First-principles data

When Ca₅Cu₂Cd (I4/mcm, No. 140) (r2SCAN-relaxed structure) is calculated with LAK, the ρ₀λ product along a (constant mean free path approximation) is 18.7 ×10⁻¹⁶ Ω m², the ρλ along the c axis at constant λ is 23.8 ×10⁻¹⁶ Ω m² and the resistivity scaling figure of merit ρλ (constant-λ approximation, from orientation-averaged σ) is 20.1 ×10⁻¹⁶ Ω m².

We ran TASK on SrPt₃Al₂ (P6/mmm, No. 191) (remark: not checked against measurements; the lattice has imaginary phonons at 295 K in one or more functionals) and found that its ρ₀λ product along a (constant mean free path approximation) is 32.0 ×10⁻¹⁶ Ω m², its ρλ along the c axis at constant λ is 7.06 ×10⁻¹⁶ Ω m² and its direction-averaged ρ₀λ product (constant mean free path approximation) is 14.7 ×10⁻¹⁶ Ω m².

When Pd2As (Cmc21) (r2SCAN structure, axes a < c < b) is calculated with HSE, the ρ₀λ product along a (constant mean free path approximation) is 27.8 ×10⁻¹⁶ Ω m², the b-axis ρ₀λ figure of merit in the constant-mean-free-path approximation is 26.2 ×10⁻¹⁶ Ω m², the ρλ along the c axis at constant λ is 28.7 ×10⁻¹⁶ Ω m² and the resistivity scaling figure of merit ρλ (constant-λ approximation, from orientation-averaged σ) is 27.5 ×10⁻¹⁶ Ω m².

We ran r2SCAN + spin-orbit coupling on HfAg (P4/nmm, No. 129) (r2SCAN-relaxed structure) and found that its ρ₀λ product along a (constant mean free path approximation) is 12.2 ×10⁻¹⁶ Ω m², its ρλ along the c axis at constant λ is 19.6 ×10⁻¹⁶ Ω m² and its resistivity scaling figure of merit ρλ (constant-λ approximation, from orientation-averaged σ) is 14.0 ×10⁻¹⁶ Ω m².

We ran HSE on La2Zn5Pb (Cmcm) (r2SCAN structure, axes a < c < b) and found that its ρ₀λ product along a (constant mean free path approximation) is 17.1 ×10⁻¹⁶ Ω m², its b-axis ρ₀λ figure of merit in the constant-mean-free-path approximation is 54.8 ×10⁻¹⁶ Ω m², its ρλ along the c axis at constant λ is 29.1 ×10⁻¹⁶ Ω m² and its resistivity scaling figure of merit ρλ (constant-λ approximation, from orientation-averaged σ) is 27.0 ×10⁻¹⁶ Ω m².

We ran r²SCAN on Ni₂Zn₃Ge (Fd3̄m, No. 227) (r2SCAN-relaxed structure) and found that its ρ₀λ product (constant mean free path approximation) is 13.2 ×10⁻¹⁶ Ω m².

When La₇Ni₃ (P6₃mc, No. 186) (r2SCAN-relaxed structure) is calculated with GGA-PBEsol, the ρ₀λ product along a (constant mean free path approximation) is 35.0 ×10⁻¹⁶ Ω m², the ρλ along the c axis at constant λ is 22.7 ×10⁻¹⁶ Ω m² and the resistivity scaling figure of merit ρλ (constant-λ approximation, from orientation-averaged σ) is 29.7 ×10⁻¹⁶ Ω m².

We ran GGA-PBEsol on CuNbTe₂ (P2₁/m, No. 11) (r²SCAN geometry, b < a < c setting) and found that its resistivity scaling figure of merit ρλ (constant-λ approximation, from orientation-averaged σ) is 38.4 ×10⁻¹⁶ Ω m².

When AlB₂ (P6/mmm, No. 191) is calculated with r2SCAN + spin-orbit coupling (remark: not checked against measurements), the ρ₀λ product along a (constant mean free path approximation) is 11.2 ×10⁻¹⁶ Ω m², the ρλ along the c axis at constant λ is 6.73 ×10⁻¹⁶ Ω m² and the direction-averaged ρ₀λ product (constant mean free path approximation) is 9.16 ×10⁻¹⁶ Ω m².

When HfOsSi (P-62m) (r2SCAN structure) is calculated with GGA-PBEsol, the ρ₀λ product along a (constant mean free path approximation) is 33.0 ×10⁻¹⁶ Ω m², the ρλ along the c axis at constant λ is 6.84 ×10⁻¹⁶ Ω m² and the resistivity scaling figure of merit ρλ (constant-λ approximation, from orientation-averaged σ) is 14.5 ×10⁻¹⁶ Ω m².

We ran LAK on rhombohedral Ni₃C (r2SCAN-relaxed structure) and found that its ρ₀λ product along a (constant mean free path approximation) is 12.2 ×10⁻¹⁶ Ω m², its ρλ along the c axis at constant λ is 8.96 ×10⁻¹⁶ Ω m² and its resistivity scaling figure of merit ρλ (constant-λ approximation, from orientation-averaged σ) is 10.9 ×10⁻¹⁶ Ω m².

We ran LAK on Zr5ZnSn3 (P63/mcm) (r2SCAN structure) and found that its ρ₀λ product along a (constant mean free path approximation) is 39.5 ×10⁻¹⁶ Ω m², its ρλ along the c axis at constant λ is 11.3 ×10⁻¹⁶ Ω m² and its resistivity scaling figure of merit ρλ (constant-λ approximation, from orientation-averaged σ) is 21.6 ×10⁻¹⁶ Ω m².

We ran GGA-PBEsol on La3HfBi5 (P63/mcm) (r2SCAN structure) (remark: without dispersion, so weakly bound layers or chains may lie too far apart) and found that its ρ₀λ product along a (constant mean free path approximation) is 80.8 ×10⁻¹⁶ Ω m², its ρλ along the c axis at constant λ is 20.4 ×10⁻¹⁶ Ω m² and its resistivity scaling figure of merit ρλ (constant-λ approximation, from orientation-averaged σ) is 40.7 ×10⁻¹⁶ Ω m².

We ran HSE on tetragonal BaNi₂As₂ (r2SCAN-relaxed structure) and found that its ρ₀λ product along a (constant mean free path approximation) is 9.41 ×10⁻¹⁶ Ω m², its ρλ along the c axis at constant λ is 33.0 ×10⁻¹⁶ Ω m² and its resistivity scaling figure of merit ρλ (constant-λ approximation, from orientation-averaged σ) is 12.4 ×10⁻¹⁶ Ω m².

When Y₂Mo₃Si₄ (P2₁/c, No. 14) (geometry optimized at the r²SCAN level, axis convention c < a < b) is calculated with r²SCAN, the resistivity scaling figure of merit ρλ (constant-λ approximation, from orientation-averaged σ) is 53.0 ×10⁻¹⁶ Ω m².

When V₃B₂ (P4/mbm, No. 127) (r2SCAN-relaxed structure) is calculated with LAK, the ρ₀λ product along a (constant mean free path approximation) is 17.5 ×10⁻¹⁶ Ω m², the ρλ along the c axis at constant λ is 10.2 ×10⁻¹⁶ Ω m² and the resistivity scaling figure of merit ρλ (constant-λ approximation, from orientation-averaged σ) is 14.1 ×10⁻¹⁶ Ω m².

When Ni2NbAl (Fm-3m) is calculated with LAK (remark: not checked against measurements; the lattice has imaginary phonons at 295 K in one or more functionals), the ρ₀λ product (constant mean free path approximation) is 12.6 ×10⁻¹⁶ Ω m².

When HfV2H4 (I41/a) (r2SCAN structure) is calculated with HSE, the ρ₀λ product along a (constant mean free path approximation) is 13.5 ×10⁻¹⁶ Ω m², the ρλ along the c axis at constant λ is 18.7 ×10⁻¹⁶ Ω m² and the resistivity scaling figure of merit ρλ (constant-λ approximation, from orientation-averaged σ) is 14.9 ×10⁻¹⁶ Ω m².

We ran GGA-PBEsol on Zr₃Au₂Al (Fd3̄m, No. 227) (r2SCAN-relaxed structure) and found that its ρ₀λ product (constant mean free path approximation) is 29.0 ×10⁻¹⁶ Ω m².

We ran r2SCAN + spin-orbit coupling on Ba4Bi3 (I-43d) (r2SCAN structure) (remark: without dispersion, so weakly bound layers or chains may lie too far apart) and found that its ρ₀λ product (constant mean free path approximation) is 79.1 ×10⁻¹⁶ Ω m².

We ran r2SCAN + spin-orbit coupling on BaCuSn2 (Cmcm) (r2SCAN structure, axes c < a < b) and found that its ρ₀λ product along a (constant mean free path approximation) is 18.1 ×10⁻¹⁶ Ω m², its b-axis ρ₀λ figure of merit in the constant-mean-free-path approximation is 45.8 ×10⁻¹⁶ Ω m², its ρλ along the c axis at constant λ is 15.9 ×10⁻¹⁶ Ω m² and its resistivity scaling figure of merit ρλ (constant-λ approximation, from orientation-averaged σ) is 21.4 ×10⁻¹⁶ Ω m².

When Bi2Ge3Te6 (R3m) (r2SCAN structure) is calculated with r²SCAN (remark: without dispersion, so weakly bound layers or chains may lie too far apart; its Fermi surface is small, so slight doping could change this greatly; it has a gap, or nearly one, in some functional, so may be no metal), the ρ₀λ product along a (constant mean free path approximation) is 283 ×10⁻¹⁶ Ω m², the ρλ along the c axis at constant λ is 445 ×10⁻¹⁶ Ω m² and the resistivity scaling figure of merit ρλ (constant-λ approximation, from orientation-averaged σ) is 322 ×10⁻¹⁶ Ω m².

We ran r²SCAN on Ti₃O (P312, No. 149) (r2SCAN-relaxed structure) and found that its ρ₀λ product along a (constant mean free path approximation) is 44.3 ×10⁻¹⁶ Ω m², its ρλ along the c axis at constant λ is 25.5 ×10⁻¹⁶ Ω m² and its resistivity scaling figure of merit ρλ (constant-λ approximation, from orientation-averaged σ) is 35.5 ×10⁻¹⁶ Ω m².

When YB₂C₂ (P4/mbm, No. 127) (r2SCAN-relaxed structure) is calculated with r²SCAN, the ρ₀λ product along a (constant mean free path approximation) is 15.2 ×10⁻¹⁶ Ω m², the ρλ along the c axis at constant λ is 14.1 ×10⁻¹⁶ Ω m² and the resistivity scaling figure of merit ρλ (constant-λ approximation, from orientation-averaged σ) is 14.8 ×10⁻¹⁶ Ω m².